DFT results

- transition state for the oxidative addition reaction PtCl2(CO)2 + SiH2Cl2 → PtH(SiHCl2)Cl2(CO)2 in the gas phase, on the singlet potential energy surface: ωB97X-D3(BJ) length of the breaking Si–H bond 1.61 Å, Si-H Mayer bond order (breaking bond) 0.70, Pt-Si distance (forming bond) 2.62 Å, Pt–Si Mayer bond order (forming bond) 0.30, Pt-H distance (forming bond) 1.77 Å, Pt–H Mayer bond order (forming bond) 0.24